r2SCAN+rVV10 gives bcc Ta(110) on top of orthorhombic YF₃(111) a d_min (film–substrate) of 2.10 angstrom and an interface dipole of 1.56 eV.